Computed values

Formula; Symmetry; Theory; Remark; Enthalpy of formation [eV/atom]
Al₃O₄; Imma; GGA-PBEsol; doubtful: it includes the strain energy of another functional's geometry; -2.68
ordered Ga₀.₈Al₀.₂P; I4̄; MACE-MPA-0 (machine-learned potential); -; -0.47
FePtSi₄; R3̄m; PET-OMat-S (machine-learned potential); -; -0.41
AlAs₂I₂V; Amm2; LDA; doubtful: it includes the strain energy of another functional's geometry; -0.22
CaO₆PbTi₂; I4̄2m; GGA-PBEsol; -; -2.79
Ba2HfZrSe6; P-3m1; GGA-PBE; -; -1.62
Pb4SSe2Te; Pm; PET-OMAD-S (machine-learned potential); doubtful: it includes the strain energy of another functional's geometry; -0.46
C₆Si₅Sn; P3m1; GGA-PBE; -; 0.00